Computed values

Compound  Space group  Method  Result
MoV4Se9S  R3m, rhombohedral  r²SCAN+rVV10  V/N 20.2 Å3/atom
Zn7Pd3  C2/m, monoclinic  DFT (r2SCAN)  g(EF) 0.30 per eV per atom
ScAl2Ge  P4/mmm  DFT (r2SCAN)  formation energy -0.40 eV atom⁻¹
YbNaSiO4  Pnma, orthorhombic  DFT (r2SCAN)  magnetisation μ0M 0.13 T